First-principles data

4H-carborundum, complex of substitutional Ga on the Si site and substitutional vanadium on the Si site, hk configuration on Si sites, total magnetic moment 0 μ_B for q = 0 and 1 μ_B for q = -1 by r²SCAN → mass-weighted displacement ΔQ between the charge states (0/-1) 0.60 amu^½ Å, largest displacement of an atom between the charge states (0/-1) 0.06 Å
wurtzite ZnO (P63mc), Ag on Zn's site next to a vacancy of O, net spin 1 μB at charge 0 and 0 μB at charge -1 by HSE06 (remark: one charge is never the lowest (negative U)) → mass-weighted displacement ΔQ between the charge states (0/-1) 3.55 amu^½ Å, largest displacement of an atom between the charge states (0/-1) 0.25 Å
interstitial H near the interface of amorphous Al2O3 on ZnO(11-20), 2.7 Å inside a-Al2O3 from interface 1, coordinated by 1 O (q = +1) or 2 Al (q = -1) by HSE06 (remark: one site in one model; one charge is only metastable; not converged with the cell's size; this method missed its lab check; includes rebonding) → mass-weighted displacement ΔQ between the charge states (+1/0) 10.5 amu^½ Å
m-hafnium(IV) oxide, Si-vacancy pair (Si_Hf–V_O), on O bonded to 3 Hf at 2.08 Å on average, magnetization 1 μB per cell at charge +1 and 0 μB per cell at charge 0, not the lowest-energy form at charge +1 by r²SCAN (remark: one charge is never the lowest (negative U)) → mass-weighted displacement ΔQ between the charge states (+1/0) 3.23 amu^½ Å, largest displacement of an atom between the charge states (+1/0) 0.33 Å
GaAs (gallium monoarsenide), Te-vacancy pair (Te_As–V_As), total magnetization (μB): 1 for q = +1, 0 for q = 0 by DD-r2SCAN (remark: one charge is never the lowest (negative U)) → mass-weighted displacement ΔQ between the charge states (+1/0) 10.81 amu^½ Å, largest displacement of an atom between the charge states (+1/0) 0.90 Å
sulfur on the oxygen site near the a-HfO2/1L-WS2 interface, distance to interface 1 = 6.0 Å, in a-HfO2, Hf coordination number 3 by HSE06+D3(BJ) (remark: one site in one model; a metastable level; this method missed its lab check; includes rebonding) → mass-weighted displacement ΔQ between the charge states (+2/+1) 16.2 amu^½ Å
ordered Hf0.5Zr0.5O2 (Pc), Al-H pair (Al_Zr–H_i), total magnetization (μB): 0 for q = 0, 1 for q = -1 by HSE06 (remark: one charge is never the lowest (negative U)) → mass-weighted displacement ΔQ between the charge states (0/-1) 2.29 amu^½ Å, largest displacement of an atom between the charge states (0/-1) 0.19 Å
C (carbon) (Fd-3m), S-vacancy pair (S_C–V_C), total magnetization (μB): 1 for q = -1, 0 for q = -2 by r²SCAN → mass-weighted displacement ΔQ between the charge states (-1/-2) 0.42 amu^½ Å, largest displacement of an atom between the charge states (-1/-2) 0.04 Å
interstitial H near the interface of Al2O3 on Ge(001), 2.2 Å into the amorphous Al2O3 from interface 2, the lower (001) face of Ge against Al2O3, bonded to 1 O at charge +1, bonded to 1 O at charge -1 by HSE06 (remark: one site in one model; the H stays a proton, with its electrons on the stack's own atoms; this method missed its lab check; includes rebonding) → mass-weighted displacement ΔQ between the charge states (+1/-1) 15.1 amu^½ Å
hexagonal lanthanum sesquioxide, substitutional N on the O site (N_O), M_tot = 1 μ_B at q = +6, M_tot = 0 μ_B at q = +5, metastable state at q = +5 by HISS (remark: it has rearranged away from the named sites; one charge is never the lowest (negative U); an unsure charge correction) → mass-weighted displacement ΔQ between the charge states (+6/+5) 3.27 amu^½ Å, largest displacement of an atom between the charge states (+6/+5) 0.16 Å
InGaZnO4 (indium gallium zinc oxide) (P2/m), Li-N pair (Li_Zn–N_O), cation-ordered structure, O site coordinated by 2 Ga + 2 Zn, average distance 2.03 Å, total magnetic moment 1 μB for q = +3 and 2 μB for q = +2, metastable configuration for q = +3 by DD-r2SCAN (remark: it has rearranged away from the named sites; one charge is never the lowest (negative U)) → mass-weighted displacement ΔQ between the charge states (+3/+2) 3.15 amu^½ Å, largest displacement of an atom between the charge states (+3/+2) 0.23 Å
ZrSiO4 (zirconium(IV) silicate) (I41/amd), substitutional N on the O site (N_O), M_tot = 2 μ_B at q = +3, M_tot = 1 μ_B at q = +2, metastable state at q = +2 by r²SCAN (remark: one charge is never the lowest (negative U); the same atoms are lower as another defect) → mass-weighted displacement ΔQ between the charge states (+3/+2) 3.28 amu^½ Å, largest displacement of an atom between the charge states (+3/+2) 0.53 Å
Si (elemental silicon), N-O pair (N_Si–O_i), total magnetization (μB): 1 for q = 0, 0 for q = -1 by HSE06 → mass-weighted displacement ΔQ between the charge states (0/-1) 2.18 amu^½ Å, largest displacement of an atom between the charge states (0/-1) 0.29 Å
GaN (gallium mononitride), P-vacancy pair (P_N–V_Ga), total magnetization (μB): 1 for q = 0, 0 for q = -1 by HISS (remark: the same atoms are lower as another defect; it has rearranged away from the named sites) → mass-weighted displacement ΔQ between the charge states (0/-1) 10.08 amu^½ Å, largest displacement of an atom between the charge states (0/-1) 1.20 Å
α-quartz silicon(IV) oxide, F-Hf pair (F_O–Hf_Si), M_tot = 0 μ_B at q = +1, M_tot = 1 μ_B at q = 0, metastable state at q = 0 by r²SCAN (remark: it has rearranged away from the named sites; one charge is never the lowest (negative U)) → mass-weighted displacement ΔQ between the charge states (+1/0) 9.74 amu^½ Å, largest displacement of an atom between the charge states (+1/0) 0.62 Å
O interstitial defect near the interface between SiO2 and the underlying Si3N4, a-SiO2, 5.8 Å from interface 1, bonding 1 O + 1 Si (charge 0) / 2 Si (charge -2) by HSE06 (remark: one site in one model; the defect moves or rebonds away from this site; its depth differs with its charge; this method missed its lab check; includes rebonding) → mass-weighted displacement ΔQ between the charge states (0/-2) 17.9 amu^½ Å